Within DFT (r2SCAN), Li2TiN2 in P-3m1 (+1.2% uniaxial strain along [1-100]) is found to have a lattice constant a of 3.091 Å, a unit-cell edge length c of 5.356 Å, a density ρ of 3.388 g/cc, a nearest-neighbor distance averaged over all atoms of 1.993 Å, a shortest center-to-vertex distance in the Ti coordination polyhedron of 2.103 Å and a longest Ti bond length in the first coordination shell of 2.124 Å. Within hybrid DFT (HSE06), low cristobalite (SiO2) (uniaxial strain ε = +2% along [001]) is found to have a lattice constant a of 5.079 Å, a unit-cell edge length c of 7.225 Å, a density ρ of 2.142 g/cc, a nearest-neighbor distance averaged over all atoms of 1.609 Å, a shortest center-to-vertex distance in the O coordination polyhedron of 1.609 Å and a longest O bond length in the first coordination shell of 1.609 Å. In the lab, unstrained SiO2 (cristobalite, P41212) shows a density of 2.26 g/cm³ (X-ray density, phase in fly ash sintered at 1200 C, X-ray diffraction). In the lab, unstrained SiO2 (α-cristobalite, P41212) shows a = 4.978, c = 6.948 Å. Y2CuAgSn in Amm2 was studied in DFT (r2SCAN), where its lattice constant a equals 3.617 Å, its lattice constant b equals 4.424 Å, its unit-cell edge length c equals 14.06 Å, its density ρ equals 6.908 g/cc, its nearest-neighbor distance averaged over all atoms equals 2.804 Å and its shortest center-to-vertex distance in the Ag coordination polyhedron equals 2.615 Å. PbCdSn2Te4 in C2/m was studied in DFT (r2SCAN), where its lattice constant a equals 14.77 Å, its lattice constant b equals 4.501 Å, its unit-cell edge length c equals 7.801 Å, its density ρ equals 6.933 g/cc, its nearest-neighbor distance averaged over all atoms equals 3.123 Å and its conventional-cell β equals 99.74 degrees. IrAgCu3 in Cm (ε_biax = +3.6% in the (001) plane) was studied in DFT (r2SCAN), where its lattice constant a equals 4.809 Å, its lattice constant b equals 2.777 Å, its unit-cell edge length c equals 10.54 Å, its density ρ equals 11.72 g/cc, its nearest-neighbor distance averaged over all atoms equals 2.580 Å and its shortest center-to-vertex distance in the Ag coordination polyhedron equals 2.709 Å. ZnSnS3 in R-3 was studied in r²SCAN+D3(BJ), where its lattice constant a equals 6.359 Å, its unit-cell edge length c equals 18.16 Å, its density ρ equals 4.391 g/cc and its nearest-neighbor distance averaged over all atoms equals 2.321 Å. Sn2GeSi2 in R-3m (ε_biax = -1.6% in the (0001) plane) was studied in DFT (r2SCAN), where its lattice constant a equals 4.115 Å, its unit-cell edge length c equals 52.32 Å, its density ρ equals 4.755 g/cc, its nearest-neighbor distance averaged over all atoms equals 2.485 Å, its shortest center-to-vertex distance in the Sn coordination polyhedron equals 2.576 Å and its longest Sn bond length in the first coordination shell equals 2.826 Å. Within r²SCAN+D3(BJ), W3MoS4O4 in Pm (-3% uniaxial strain along [100]) is found to have a lattice constant a of 4.942 Å, a lattice constant b of 3.013 Å, a unit-cell edge length c of 11.63 Å, a density ρ of 8.050 g/cc, a nearest-neighbor distance averaged over all atoms of 2.124 Å and a shortest center-to-vertex distance in the W coordination polyhedron of 1.972 Å. PdPtNi2GeSi in P4mm (-0.8% uniaxial strain along [110]) was studied in DFT (r2SCAN), where its lattice constant a equals 3.565 Å, its unit-cell edge length c equals 6.140 Å, its density ρ equals 11.06 g/cc, its nearest-neighbor distance averaged over all atoms equals 2.346 Å, its shortest center-to-vertex distance in the Pt coordination polyhedron equals 2.468 Å and its longest Pt bond length in the first coordination shell equals 3.040 Å. HfTiS6 in Pm was studied in r²SCAN+D3(BJ), where its lattice constant a equals 5.046 Å, its lattice constant b equals 3.500 Å, its unit-cell edge length c equals 8.879 Å, its density ρ equals 4.470 g/cc, its nearest-neighbor distance averaged over all atoms equals 2.287 Å and its conventional-cell β equals 97.30 degrees. Within DFT (r2SCAN), Cu2ZnSnS4 in P-42m is found to have a lattice constant a of 5.405 Å, a unit-cell edge length c of 5.424 Å, a density ρ of 4.605 g/cc, a nearest-neighbor distance averaged over all atoms of 2.320 Å, a shortest center-to-vertex distance in the Sn coordination polyhedron of 2.441 Å and a longest Sn bond length in the first coordination shell of 2.441 Å. Experiment gives Cu2ZnSnS4 (kesterite, I-4) a density of 4.56 g/cm³. Within DFT (r2SCAN), CsWBr6 in R-3m (+4.5% biaxial strain in the (0001) plane) is found to have a lattice constant a of 10.70 Å, a unit-cell edge length c of 9.110 Å, a density ρ of 4.387 g/cc, a nearest-neighbor distance averaged over all atoms of 2.650 Å, a shortest center-to-vertex distance in the W coordination polyhedron of 2.496 Å and a longest W bond length in the first coordination shell of 2.496 Å.